Computed values

An Ag_Al^{0} center (next to 4 Ag and 8 Al) in Ag3Al5 in #10 (silver-rich, 32 atoms/cell) was studied in DFT-HSE06 (remark: doubtful: it includes the strain energy of another functional's geometry), where its formation energy equals 0.02 eV.

A v_Cu^{0} center in CuAsSe in #62 (24-atom supercell, elemental reference states) was studied in DFT-HSE06 (remark: doubtful: it includes the strain energy of another functional's geometry), where its formation energy equals 0.78 eV.

Within DFT-r2SCAN, a Zr_Cu^{0} center in MgZr4Cu in #123 (24-atom supercell, elemental reference states) is found to have a formation energy of 1.81 eV.

A v_Zn^{0} center (site 3 of 3) in Ca2Zn4InGa3 in #115 (30-atom supercell, elemental reference states) was studied in DFT-HSE06 (remark: doubtful: it includes the strain energy of another functional's geometry), where its formation energy equals 0.69 eV.

A v_Nb^{0} center (next to 5 Nb and 3 Ta) in Ta2Nb5 in #12 (niobium-rich, 28 atoms/cell) was studied in r²SCAN+SOC (remark: doubtful: it includes the strain energy of another functional's geometry), where its formation energy equals 2.98 eV.

Within rVV10, a neutral Sb vacancy (site 1 of 3) in In4AsSb3 in Pm (32-atom cell, from the pure elements) (remark: doubtful: it includes the strain energy of another functional's geometry) is found to have a formation energy of 1.52 eV.

An Au_i^{0} center in Sr2Pd4AuGa3 in #115 (30-atom supercell, elemental reference states) was studied in DFT-HSE06 (remark: doubtful: it includes the strain energy of another functional's geometry), where its formation energy equals 0.29 eV.

A v_N^{0} center in KAg3CdC6N6 in #149 (34-atom supercell, elemental reference states) was studied in DFT (LDA) (remark: doubtful: it includes the strain energy of another functional's geometry), where its formation energy equals 6.07 eV.

Within r²SCAN+rVV10, a v_Te^{0} center (next to 6 Bi) in Ge2Bi2S2Te3 in #160 (36-atom supercell, elemental reference states) is found to have a formation energy of 1.83 eV.

A v_Al^{0} center (site 2 of 6) in Al6BP7 in #160 (42-atom supercell, elemental reference states) was studied in DFT-PBEsol, where its formation energy equals 4.68 eV.

Within DFT-HSE06, a Sr_i^{0} center in SrZr2Pt2 in #139 (25-atom supercell, elemental reference states) (remark: doubtful: it includes the strain energy of another functional's geometry) is found to have a formation energy of 3.77 eV.

Within DFT-PBEsol, a v_P^{0} center in Mo4As3P in #6 (32-atom supercell, elemental reference states) is found to have a formation energy of 3.81 eV.

Within DFT-r2SCAN, an Al_i^{0} center in Ca2AgGa3Al4 in #115 (30-atom supercell, elemental reference states) (remark: doubtful) is found to have a formation energy of 2.01 eV.

An Al_Rh^{0} center (site 4 of 5) in Rh14CuAl in #123 (32-atom supercell, elemental reference states) was studied in PET-OMAD-S (machine-learned potential), where its formation energy equals -1.99 eV.

A Te_Se^{0} center in Bi3Te2Se in #164 (36-atom supercell, elemental reference states) was studied in r²SCAN+rVV10, where its formation energy equals 0.47 eV.

A neutral Sb vacancy (site 1 of 3) in Ga8AsSb7 in P2 (32-atom cell, from the pure elements) was studied in PET-OMAD-S+D3(BJ) (machine-learned potential), where its formation energy equals 2.47 eV.

Within DFT-HSE06, a neutral Si vacancy (next to 4 Ge) in Sn2Si4CGe5 in R3 (24-atom cell, from the pure elements) (remark: doubtful: it includes the strain energy of another functional's geometry) is found to have a formation energy of 1.68 eV.

A v_F^{0} center (5-fold site) in Fr2ZnF5 in #123 (32-atom supercell, elemental reference states) was studied in SCAN+rVV10 (remark: doubtful: it includes the strain energy of another functional's geometry), where its formation energy equals 0.61 eV.

A neutral N vacancy in Ti4BN2 in Cmcm (42-atom cell, from the pure elements) was studied in DFT-PBEsol, where its formation energy equals 4.36 eV.

Within BEEF-vdW, a H_i^{0} center in Y2Fe3Al in #194 (36-atom supercell, elemental reference states) (remark: doubtful: it includes the strain energy of another functional's geometry) is found to have a formation energy of -0.28 eV.

Within DFT-HSE06, a v_Ca^{0} center (4-fold site) in Ca2Pb in #62 (lead-rich, 24 atoms/cell) (remark: doubtful: it includes the strain energy of another functional's geometry) is found to have a formation energy of 0.73 eV.

A v_Ti^{0} center in TiW2Al5 in #123 (32-atom supercell, elemental reference states) was studied in N12 (remark: doubtful: it includes the strain energy of another functional's geometry), where its formation energy equals 1.72 eV.

A v_Pt^{0} center in SrPtH4 in #71 (36-atom supercell, elemental reference states) was studied in DFT-HSE06 (remark: doubtful: it includes the strain energy of another functional's geometry), where its formation energy equals 3.65 eV.

Within DFT-r2SCAN, an O_i^{0} center in Y2Ni2O7 in #227 (44-atom supercell, elemental reference states) is found to have a formation energy of 2.01 eV.

A neutral Ag vacancy in TiAgAl2 in P4mm (32-atom cell, from the pure elements) was studied in DFT-r2SCAN, where its formation energy equals 0.91 eV.

Within TM, a neutral Ba vacancy in BaCu4Se3 in Cmcm (32-atom cell, from the pure elements) (remark: doubtful: it includes the strain energy of another functional's geometry) is found to have a formation energy of 4.75 eV.

Within DFT-r2SCAN, a v_H^{0} center in Cs2NaMnH6 in #164 (30-atom supercell, elemental reference states) is found to have a formation energy of 0.58 eV.

Within DFT-HSE06, a v_Cu^{0} center (site 3 of 3) in AgCu2 in #12 (silver-rich, 36 atoms/cell) (remark: doubtful: it includes the strain energy of another functional's geometry) is found to have a formation energy of 0.74 eV.

Within r²SCAN+SOC, a v_Sc^{0} center in Sc2IrAl in #225 (32-atom supercell, elemental reference states) is found to have a formation energy of 0.83 eV.

Within r²SCAN+SOC, a neutral H interstitial in Ga5AlSn in P4/mmm (28-atom cell, from the pure elements) is found to have a formation energy of 1.53 eV.

Within DFT-r2SCAN, a Ga_As^{0} center (site 4 of 4) in GaAl6P3As4 in #44 (28-atom supercell, elemental reference states) is found to have a formation energy of 3.28 eV.

A Te_I^{0} center in AgIn2Te3I in #1 (28-atom supercell, elemental reference states) was studied in BEEF-vdW (remark: doubtful: it includes the strain energy of another functional's geometry), where its formation energy equals 1.19 eV.